Computed values

formula & case & functional & remark & C_Q (e²qQ/h) of ²H [MHz] & asymmetry parameter of the nuclear quadrupole interaction \\
\hline
a-InZnO (In:Zn = 1:3) & H atom (neighbours Zn at 1.75 Å (which has 3 O), In at 1.87 Å (3 O); nearest O at 2.41 and 2.55 Å) at an O vacancy holding two H (charge 0; as two H on metals; the missing O was bonded to 3 In and 1 Zn; nearest metals In at 1.7 Å, Zn at 2.3 Å, In at 2.4 Å, In at 2.7 Å and In at 3.6 Å) & r²SCAN & such values missed their lab check, which had only other elements; a learned potential made the glass & 0.058 & 0.30 \\
a-InZnO (In:Zn = 1:5) & H atom (of a hydroxyl; nearest O at 1.011 and 1.63 Å; its O has Zn at 1.95 Å (which has 4 O), Zn at 2.07 Å (4 O), Zn at 2.17 Å (4 O)) at interstitial H (charge +1; as a hydroxyl; nearest metals Zn at 2.3 Å, Zn at 2.4 Å, Zn at 2.8 Å, Zn at 2.8 Å and Zn at 2.8 Å) & LAK on r²SCAN geometries & such values missed their lab check, which had only other elements; a learned potential made the glass & 0.167 & 0.10 \\